DFT results

At the scalar-relativistic Hartree-Fock level, an isolated pair of neutral Ca and Fe atoms (lowest electronic state found, relative to the separate atoms) (remark: not checked against measurements) shows an interatomic potential at 1.8 Å of 6.331 eV, an interatomic potential at 2 Å of 4.309 eV and an interatomic potential at 2.2 Å of 2.847 eV.